First-principles data

With GGA-PBEsol, we obtain for the (001) surface of SiGe [C2/c] (11.1 Å film, hydrogen-capped) a nucleus-to-nucleus film thickness excluding hydrogen atoms of 9.543 Å and a smallest separation between two non-hydrogen atoms of 2.338 Å. Calculations on Cd substituting for Ag (next to 9 Ag, 1 Bi, 3 Sb and 1 Sr) in Ag<sub>4</sub>BiSbSr [R3m, rhombohedral] (1 in 16) with GGA-PBEsol yield a DOS within ~0.4 eV of E<sub>F</sub> of 0.206 states/eV per atom.